DFT results

compound  symmetry  case  theory  remark  result
excess Nb atom in non-crystalline MoN  -  inserted into the largest voids, then relaxed, average over sites  RPBE on r2SCAN geometries  not checked against measurements; a learned potential made the glass  incorporation energy with respect to bulk Nb -0.47 eV
H2S/zb-ZnS(110) (one molecule per top-layer Zn, 1/3 dissociated into SH and H)  -  band of the Mo-O stretch of O bonded to Mo (the higher in wavenumber of 2 such; one mode per cell) at the reacting site after the step S-H* + MoO2Cl2 → S-MoO2Cl* + HCl, supercell cross-section 1.2 nm²  PBEsol  not checked against measurements; the product may have lower forms; rough, from few k-points  per-cell infrared absorption intensity summed over x and y in the surface plane 54 km/mol
HfZrO4  Pc, monoclinic  Y substitutional on Zr next to a C substitutional on O, chemically ordered alloy, most stable configuration at every charge state  DD-r2SCAN  not checked against measurements  P_min (q = -1, EF at VBM), lowest principal value of the elastic dipole tensor Pij (P > 0 for expansion) 6.3 eV; intermediate principal value of the elastic dipole tensor (positive = expansive) for charge state -1, Fermi level at the VBM 11.7 eV; largest eigenvalue of the defect force-dipole tensor at charge -1, with the Fermi level at the valence band edge (positive when the defect expands the lattice) 24.3 eV
O vacancy near the interface of HfO2/SiO2 on Si(001) (model 2)  -  2.0 Å deep in a-HfO2, measured from interface 3, the 2nd SiO2/HfO2 interface, 3-fold Hf-coordinated site  HISS  one site in one model; shallow levels aren't counted; the defect moves or rebonds away from this site; a lower structure may be missing  most stable charge state over the full Si bandgap 2 e
heavily Zn-doped InAlP2 (P-4m2) with 6.25% substitution on the In sublattice (6.8×10²⁰ cm⁻³)  -  atomically ordered alloy, neutral dopants on a regular lattice, r2SCAN cell of the dopant-free crystal, SOC off  LAK on r2SCAN geometries  the same calculation in HSE06 missed its lab check  theoretical hole-induced band gap change in the pristine host (jellium model, equal carrier density) 0.024 eV; m*_opt (undoped host + jellium, same hole concentration) 0.705 m_e; unscreened plasmon energy of the undoped host at matched hole density in a homogeneous neutralizing background 1.15 eV
FePt  P4/mmm, tetragonal  cleavage along the (001) plane, CuAu-type (L1_0), complementary Fe and Pt terminations, layers 1.86 Å apart before cleavage  PBEsol  -  normal traction Tn at rigid opening δ = 0.15 Å 17.4 GPa; normal traction Tn at rigid opening δ = 0.3 Å 28.0 GPa; normal traction Tn at rigid opening δ = 0.45 Å 33.5 GPa; normal traction Tn at rigid opening δ = 0.6 Å 35.1 GPa; normal traction Tn at rigid opening δ = 0.8 Å 33.6 GPa; normal traction Tn at rigid opening δ = 1.05 Å 28.6 GPa
ferroelectric LiNbO3  -  Cl interstitial  r2SCAN with HSE06 band edges  a lower state may be missing; the guest may have taken a host atom's site; a further charge may be stable  highest stable charge state 5 e
amorphous In-Ga oxide (In:Ga = 1:2)  -  O atom (bonded to 1 In and 2 Ga at 1.97 to 2.12 Å), defect-free, quenched sample 4  r2SCAN  such values missed their lab check; a learned potential made the glass  nuclear quadrupole coupling constant C_Q of ¹⁷O 5.05 MHz; quadrupolar asymmetry 0.41
Zr  P63/mmc, hexagonal  F interstitial at the 1/3⟨11-20⟩{1-100} edge dislocation, dislocation with 1/3⟨11-20⟩ Burgers vector on the (1-100) slip plane, line sense along [0001], supercell length 10.2 Å per defect along the line  RPBE on PBEsol geometries  the same calculation in r2SCAN missed its lab check in other metals  defect–dislocation binding energy, positive for attraction 0.19 eV
amorphous In-Zn oxide (In:Zn = 1:2)  -  O atom (neighbours Zn at 1.98 Å (which has 4 O), In at 2.10 Å (5 O), Zn at 2.12 Å (5 O), In at 2.23 Å (5 O)), defect-free, quenched sample 4, 1 eV broadening, energy scale calibrated to ZnO's measured peak  LAK with a full core hole on r2SCAN geometries  such values missed their lab check; a learned potential made the glass  O K-edge onset energy (σ = 0.25 Mb) 531.46 eV; intensity-weighted mean energy of the O K-edge absorption (528–548 eV) 538.43 eV; energy of the 1st of 4 peaks in the oxygen K-edge X-ray absorption spectrum 533.9 eV; O K-edge photoabsorption peak location (no. 2 of 4) 537.0 eV; photon energy at the 3rd of 4 O K-edge absorption maxima 542.0 eV; oxygen K-edge absorption peak energy (4th of 4 peaks) 544.9 eV
a single Cu adatom at a B step (with a triangular microfacet) of Re(0001)  -  -  RPBE  -  energy change on moving from the terrace to the foot of the step -0.310 eV
surface reaction SiCl2I_ads → SiClI_ads + Cl_ads on NiSi(010) terminated by both Ni and Si atoms (axis convention b < a < c)  -  -  optB88-vdW//rev-vdW-DF2  the same calculation in rev-vdW-DF2 missed its lab check  barrier height from the adsorbed reactant to the transition state 0.22 eV
ordinary-density a-SiO2 constructed with a bond-switching algorithm  -  reaction Si-O + HBr → Si-Br + H-O of one molecule with one Si-O bond, lowest of all such bonds tested  PBE0-D3(BJ) on r2SCAN+rVV10 geometries  the same calculation in r2SCAN+rVV10 missed its lab check on reaction energies; the glass is a bond-switching model  energy of reaction from the separated gas molecule and glass, negative when energetically favored -0.20 eV
a single Pb adatom on Ir(111)  -  -  r2SCAN+rVV10  this method missed its lab check on barriers  Ed (hopping, easiest direction) 0.094 eV
non-crystalline HfO2 layer over a non-crystalline Al2O3 underlayer  -  O atom (bonded to 2 Hf at 1.93 to 1.96 Å with an angle of 151°; 4.8 Å from the defect's centre; 4.7 Å into the amorphous HfO2 from the interface) at an O vacancy (charge 0; 0.5 Å into the amorphous HfO2 from the interface) in a stack  r2SCAN ΔSCF on HSE06 geometries  atoms' shifts narrowly missed their lab check; one small model of the interface  O 1s chemical shift from the average binding energy in the bulk-like region of the amorphous HfO2 in the absence of the defect -0.35 eV
corundum (Al2O3)  -  Mg substitutional on Al next to a Ca substitutional on Al, charge -1, spin 1/2, about C1 symmetry, nucleus: O with 3 Al at 1.85 to 1.97 Å and 1 Mg at 2.21 Å, 2.16 Å from the atom with the most spin  DD-PBE0 on HSE06 geometries  -  ¹⁷O isotropic hyperfine coupling constant -70.9 MHz; uniaxial hyperfine constant b of the oxygen-17 nucleus (A∥ = a + 2b) -72.4 MHz; nuclear quadrupole coupling constant of ¹⁷O -7.01 MHz; net spin within the atom's Voronoi cell 0.435 electrons